Formula  Symmetry  Functional  Remark  CBM effective mass [m_0]
AsSbSr3  Pmmn, orthorhombic  r²SCAN  -  0.50
Ag2BaHfSe4  I222, orthorhombic  TASK  -  0.72
CoRhAs2P2  Pc  r²SCAN  doubtful  0.61
Lu4Te3O4  C2/m  r²SCAN  -  0.06